{"compound": "ZnCd3Hg2S4Se2", "space_group": "P1, No. 1", "method": "r²SCAN", "formation energy from the elements [eV per atom]": -0.61}
{"compound": "IrNi2RuCu2", "space_group": "C2/m, No. 12", "method": "HSE06", "formation energy from the elements [eV per atom]": 0.20}
{"compound": "ZrNb5Au2", "space_group": "P-4m2, No. 115", "method": "r²SCAN", "formation energy from the elements [eV per atom]": -0.17}
{"compound": "Hf4NbC5", "space_group": "I4/m, No. 87", "method": "r2SCAN+SOC", "remark": "doubtful: it includes the strain energy of another functional's geometry", "formation energy from the elements [eV per atom]": -1.07}
{"compound": "Zr6MnSn2", "space_group": "P-62m, No. 189", "method": "PET-OMat-S (machine-learned potential)", "formation energy from the elements [eV per atom]": -0.39}
{"compound": "RhNiP", "space_group": "P4/nmm, No. 129", "method": "r²SCAN", "formation energy from the elements [eV per atom]": -0.71}
{"compound": "BeCu2Br4", "space_group": "I-42m, No. 121", "method": "SCAN+rVV10", "remark": "doubtful: it includes the strain energy of another functional's geometry", "formation energy from the elements [eV per atom]": -0.81}
{"compound": "Ba2Ir3O9", "space_group": "I23", "method": "r²SCAN", "formation energy from the elements [eV per atom]": -1.59}